Calculated properties

rock-salt BaO (Fm-3m) by DFT (PBEsol) => K0 78 GPa [experiment: bulk modulus = 66.2 GPa (halite, 298 K, isothermal, K' fixed at 5.7)]
In3Hg2Cu3Te8 (P-4, No. 81) by r2SCAN meta-GGA => mass density 6.439 g/cm³, mean nearest-neighbour distance 2.663 Å, lattice parameter a 6.302 Å, cell length c 12.71 Å, mean Cu-site bond distance (CN = 4) 2.589 Å
SbInO3 (R3c) by MACE-MPA-0 (machine-learned potential) => mean atomic volume 16.0 Å3/atom
YLi2NaAs2 (P-3m1, No. 164) by SCAN => mean atomic volume 18.9 Å3/atom
IrPbKH6 (P3m1, No. 156) by r2SCAN meta-GGA => mass density 6.206 g/cm³, mean nearest-neighbour distance 1.875 Å, lattice parameter a 5.104 Å, cell length c 5.272 Å, mean K-site bond distance (CN = 9) 2.766 Å
CaS2 (I4/mcm, No. 140) by DFT (PBEsol) => lowest Γ-point phonon frequency excluding acoustic modes (imaginary reported as negative) 89.59 cm^-1, average high-frequency dielectric constant 6.511, average linear thermal expansion coefficient at room temperature 15.12 ppm/K, linear thermal expansion coefficient perpendicular to the c axis at room temperature 10.96 ppm/K, linear thermal expansion coefficient parallel to the c axis at room temperature 23.42 ppm/K, thermodynamic Grüneisen parameter γth at room temperature 1.488
Ca2Sb (P4/nmm, No. 129) by vdW-DF-cx (remark: doubtful: it includes the strain energy of another functional's geometry) => ΔEf -0.88 eV atom⁻¹
RuSe2 (Pnnm, No. 58) by HSE06 hybrid DFT => calculated E_gap 1.59 eV [experiment: RuSe2 (pyrite, Pa-3): optical gap = 1.0 eV (polycrystal)]
AuIr3 (R-3m, No. 166) by DFT-LDA => mean atomic volume 14.5 Å3/atom
BaSrCdB2O6 (Cm) by HISS => calculated E_gap 5.98 eV
As (P-3m1, No. 164) by HSE06+D3(BJ) => calculated E_gap 0.00 eV [experiment: As (grey amorphous): band gap = 1.2 eV (300 K)]
LiICl2 (P63/mmc, No. 194) by PET-OMAD-S+D3(BJ) (machine-learned potential) (remark: doubtful: the cell is unstable against strain in DFT) => arithmetic mean of the Voigt and Reuss shear moduli 6.89 GPa, VRH-averaged elastic modulus E 19.02 GPa, c11 29.48 GPa, c12 15.21 GPa, c13 16.57 GPa, c33 120.8 GPa